Simulation summary

Ge3 Si2 (Imm2, no. 44), phosphorus-on-silicon substitution (site 2 of 4), 1 in 20 | PET-OMat-S (machine-learned potential) | energy of substitution 0.15 eV
Sb11 Sn1 (P3m1, no. 156), bismuth-on-tin substitution, 1 in 4 | GGA-PBEsol | energy of substitution 0.00 eV
zinc blende cadmium sulfide, antimony-on-cadmium substitution, 1 in 16 | GGA-PBEsol | energy of substitution 2.68 eV
wolframite-type GaTaO4 (P2/c), Na substituting for Ga, 1 in 4 | GGA-PBEsol | energy of substitution 4.82 eV
Al3 As8 Ga2 In3 (P222, no. 16), magnesium-on-indium substitution (site 2 of 3), 1 in 6 | DFT-LDA (remark: doubtful: it includes the strain energy of another functional's geometry) | energy of substitution 0.10 eV
Cs2 Hg1 Sn1 Te4 (I-42m, no. 121), indium-on-mercury substitution, 1 in 4 | r2SCAN+D3(BJ) (remark: doubtful) | energy of substitution -0.42 eV
Ba3 O9 W2 (R-3c, no. 167), scandium-on-barium substitution, 1 in 6 | WC (remark: doubtful: it includes the strain energy of another functional's geometry) | energy of substitution 2.70 eV
Ca5 Sr3 (Cmmm, no. 65), lanthanum-on-calcium substitution (site 2 of 3), 1 in 20 | HSE06 hybrid DFT (remark: doubtful: it includes the strain energy of another functional's geometry) | energy of substitution 0.45 eV
Ru2 Si1 (Pnma, no. 62), iron-on-ruthenium substitution (site 2 of 2), 1 in 16 | HSE06 hybrid DFT (remark: doubtful: it includes the strain energy of another functional's geometry) | energy of substitution 0.68 eV
Mg2Pd3Cu3 (Pmmm), Li substituting for Cu (next to 4 Cu, 4 Mg and 4 Pd), 1 in 12 | HSE06 hybrid DFT (remark: doubtful: it includes the strain energy of another functional's geometry) | energy of substitution -0.20 eV
Ba2 O6 Sn1 Zr1 (I4/mmm, no. 139), fluorine-on-oxygen substitution, 1 in 18 | r2SCAN meta-GGA | energy of substitution 1.30 eV
La2W2O9 (P-1), K substituting for W (5-fold site), 1 in 4 | GGA-PBEsol | energy of substitution 12.79 eV
Bi1 Cl5 Hg4 S2 (P2_1, no. 4), zinc-on-mercury substitution (site 2 of 4), 1 in 8 | HSE06 hybrid DFT (remark: doubtful: it includes the strain energy of another functional's geometry) | energy of substitution -1.15 eV
Au1 In1 Mg2 (P4/mmm, no. 123), lead-on-indium substitution, 1 in 8 | DFT-LDA (remark: doubtful: it includes the strain energy of another functional's geometry) | energy of substitution 0.17 eV
Ag2Ga2S3Te (C2), As substituting for S (site 1 of 2), 1 in 12 | GGA-PBEsol | energy of substitution 1.51 eV
Br4 Ca1 Rb2 (C2/m, no. 12), sulfur-on-bromine substitution (next to 2 Ca), 1 in 20 | r2SCAN+D3(BJ)-ATM (remark: doubtful: it includes the strain energy of another functional's geometry) | energy of substitution 2.71 eV